{"formula": "Ru(PF2)(PF3)2/Ru(0001) adsorption system", "xc": "r2SCAN+rVV10//rev-vdW-DF2", "remark": "the same calculation in rev-vdW-DF2 missed its lab check", "E_form using solid Ru and HF, PH3 and H2 gases as references [eV]": -8.55}